spinel Sn3N4, bismuth substitutional on tin (4-fold site), 1 of 12 replaced by revPBE => calculated energy of the lowest unoccupied state relative to the highest occupied state 0.000 eV
Zn5S3SeTe [No. 44], neutral zinc vacancy (site 2 of 5), 30-atom cell, μi = μi(pure element) by PET-OMat-S (machine-learned potential) => formation enthalpy 1.90 eV
WMoO6 [Pmc21], sheet, 2 layers by r²SCAN+rVV10 (remark: doubtful) => electron affinity (EA) 8.02 eV
GeSiCSn [No. 160], neutral germanium self-interstitial, 28 atoms/cell by DFT (PBEsol) => N(E) within ~0.4 eV of EF 0.126 states/eV per atom
GaTe [No. 160], 2D slab, N = 3 layers by PET-OMat-S+D3(BJ) (machine-learned potential) => energy of cleavage 0.32 J m⁻²
SbPO4 [No. 11] by MACE-MPA-0 (machine-learned potential) (remark: doubtful: it includes the strain energy of another functional's geometry) => formation enthalpy -2.06 eV per atom
monoclinic NaN3 by DFT (PBEsol) => calculated Eg 3.90 eV
MgHgZn3S5 [No. 8], neutral antisite mercury on the zinc sublattice (site 3 of 3), 30 atoms/cell by HSE06@PBE => calculated widest band gap in the vicinity of the Fermi level 1.937 eV, calculated energy of the lowest unoccupied state relative to the highest occupied state 1.937 eV
HgMnO3 [No. 221], silver substitutional on mercury, 12.5% Ag doping by DFT (PBE) => a-axis length 3.797 Å, avg. dopant–NN distance (12 neighbors) 2.731 Å, ΔV_atom/V_atom -0.540 %
CsTaTe3 [P63/mmc] by DFT (PBEsol) => N(E) within ~0.2 eV of EF 0.442 states/eV per atom
Mg2Bi3SbO12 [No. 35] by SevenNet-l3i5 (machine-learned potential) => G_Hill 58.50 GPa, VRH Young's modulus 151.1 GPa, highest Gamma-point phonon wavenumber of the calculated cell 654.8 cm^-1, energy relative to the composition-weighted average of MgBi2O6 and MgSb2O6 in their P42/mnm forms 2.801 meV/atom, polycrystalline Poisson's ratio ν (Hill average) 0.292, longitudinal sound speed in the polycrystalline material 5.317 km/s
CuPt-ordered GaAlAs2 [R3m], neutral Al vacancy, 28-atom cell by DFT (PBEsol) (remark: doubtful: the moment doesn't fit the electron count, so bands are partly filled on this k-mesh) => calculated widest band gap in the vicinity of the Fermi level 0.619 eV, calculated energy of the lowest unoccupied state relative to the highest occupied state 0.000 eV
BaSi6N8O [No. 8], vanadium substitutional on silicon (next to 3 N and 1 O), 1 of 12 replaced by r²SCAN+rVV10 (remark: doubtful: it includes the strain energy of another functional's geometry) => substitution energy 2.19 eV
Ta5VN6 [No. 174] by SCAN => formation enthalpy -1.28 eV per atom
SnGeS4 [No. 88], antimony substitutional on germanium, 1 of 10 replaced by revPBE+D3(BJ) => maximum local spin moment 0.173 μ_B
CuIn2 [No. 12] by DFT (PBE) => formation enthalpy 0.10 eV per atom